[r2SCAN+rVV10] clean (1-102) face of Al2O3 in the alpha phase, N atom (bonded to 2 C, and to Al of the surface) of intact adsorbed pyridine, surface concentration Γ = 0.82 nm⁻²: d_min(N–C) = 1.33 Å, longest N-C bond distance = 1.34 Å, d(N–Al_surf) = 2.00 Å, height above the topmost non-hydrogen atom of the adsorbate-free surface = 1.6 Å
[r2SCAN+rVV10] hydroxylated anatase TiO2(001) surface (4.7 terminal OH/nm²), N atom (bonded to 3 C; one of 2 alike) of intact adsorbed 1,3-dimethylimidazol-2-ylidene, surface concentration Γ = 0.78 nm⁻² (remark: the real surface's full reconstruction is left out; at best metastable, as a reacted form is lower): d_min(N–C) = 1.36 Å, longest N-C bond distance = 1.46 Å, height above the topmost non-hydrogen atom of the adsorbate-free surface = 1.7 Å
[r2SCAN+rVV10] amorphous InGaZnO4 with 6.9 OH per nm², N atom (in C12H33N4Zr; bonded to 2 C and Zr, and to Ga of the surface) of reacted Zr(NEtMe)4 (turned into C12H33N4Zr (with H from the slab, on Ga and O)), coverage 0.43 per nm² (remark: one small patch, and a learned potential made the glass; the surface is metastable, as it has a lower form; other products may be lower): d_min(N–C) = 1.48 Å, longest N-C bond distance = 1.49 Å, bond distance R(N–Zr) = 2.44 Å, d(N–Ga_surf) = 1.95 Å, height above the topmost non-hydrogen atom of the adsorbate-free surface = 0.8 Å
[r2SCAN+rVV10] fluorinated wurtzite-phase ZnO(10-10) carrying 11.9 F/nm², N atom (bonded to 2 C and Si) of intact adsorbed SiMe2(NMe2)2, surface concentration Γ = 0.75 nm⁻² (remark: the surface is metastable, as it has a lower form; a bond of the surface opens): d_min(N–C) = 1.47 Å, longest N-C bond distance = 1.48 Å, bond distance R(N–Si) = 1.77 Å, height above the topmost non-hydrogen atom of the adsorbate-free surface = 1.4 Å